Simulation summary

monoclinic Rb2TmYSe4 [P2/m]
functional: r2SCAN+rVV10
me* along b: 0.48 m₀
electron effective mass at 4° from the a axis: 0.50 m₀
me* (4° from c*): 0.70 m₀

monoclinic RbTl2UBr8 [P2/m]
functional: r2SCAN+rVV10
me* along a: 46 m₀

monoclinic Na3Np2MoN6 [C2/m]
functional: r2SCAN
me* along b: 0.30 m₀
me* along a: 0.34 m₀

monoclinic Na2Er2B2TeO10 [P2_1/c]
functional: r2SCAN
me* (4° from c*): 0.58 m₀
me* along b: 0.67 m₀
electron effective mass at 4° from the a axis: 0.94 m₀

rhombohedral Rb2KGa3F12 [R-3m]
functional: r2SCAN
ab-plane effective electron mass: 0.54 m₀
conduction-band effective mass along c: 0.63 m₀

triclinic Ag6BiF12 [P-1]
functional: r2SCAN
electron effective mass along a direction 24° from [11−1]: 8.8 m₀
electron effective mass along a direction 3° from [1−1−1]: 10 m₀

monoclinic Pb2CdNpO6 [P2_1/c]
functional: r2SCAN
electron effective mass at 3° from the a axis: 6.5 m₀
me* along b: 9.5 m₀
me* (3° from c*): 17 m₀

rhombohedral Ba6Ni5O15 [R32]
functional: r2SCAN+U
ab-plane effective electron mass: 6.2 m₀
conduction-band effective mass along c: 3.4 m₀

monoclinic tetrafluorophosphorane [P2_1/c]
functional: r2SCAN+rVV10
electron effective mass along a direction 2° from [001]: 1.3 m₀
me* along b: 5.0 m₀
effective mass of electrons at an angle of 2° to the normal of the (100) plane: 24 m₀

hexagonal Mg2Mn3O8 [P6_3mc]
functional: r2SCAN+U
ab-plane effective electron mass: 1.4 m₀
conduction-band effective mass along c: 1.9 m₀

EuPO4 [P21/c]
functional: r2SCAN
electron effective mass at 14° from the a axis: 8.0 m₀
me* (14° from c*): 27 m₀

Na2CeN2 [P-3m1]
functional: r2SCAN+rVV10
ab-plane effective electron mass: 15 m₀
conduction-band effective mass along c: 8.5 m₀

Na2PmSmS4 [P2/m]
functional: r2SCAN
me* (5° from c*): 0.71 m₀
electron effective mass perpendicular to that direction: 0.51 m₀

Na2LiAlF6 [P21/c]
functional: r2SCAN
electron effective mass at 7° from the a axis: 0.59 m₀
electron effective mass perpendicular to that direction: 0.60 m₀

In5Br3Cl2 [C2/m]
functional: r2SCAN+rVV10
electron effective mass along a direction 5° from [10−1]: 0.18 m₀
electron effective mass perpendicular to that direction: 0.20 m₀

monoclinic K3Na2TcO6 [C2/m]
functional: r2SCAN
effective mass of electrons at an angle of 8° to the normal of the (100) plane: 1.5 m₀
me* along b: 1.7 m₀
electron effective mass along a direction 8° from [001]: 2.6 m₀